Q: What does DFT-PBEsol give for the band of the bend of SiH bonded to three Si (2 modes per cell) at the reacting site before the step O-H* + HfCl4 → O-HfCl3* + HCl on Si(100)-(2×1), with one OH and one H on each dimer, and every OH on the same side of the row (1.2 nm² cell) (remark: not checked against measurements)?
A: The IR intensity per cell from the dynamic dipole normal to the surface is 0.1 km/mol.

Q: What does r²SCAN+rVV10 give for the band of the antisymmetric C-H stretch of CH2 bonded to C and Si (mixed with the antisymmetric C-H stretch of CH2 bonded to two C; one mode per cell) at the reacting site after the step O-H* + Si(nPr)(OMe)3 → O-Si(nPr)(OMe)2* + MeOH on OH-terminated amorphous SiO₂ (4.1 OH nm⁻²) (slab model with a cell area of 1.5 nm²) (remark: not checked against measurements; one small patch, and a learned potential made the glass; the product may have lower forms)?
A: The IR intensity per cell from the dynamic dipole normal to the surface is 0.6 km/mol.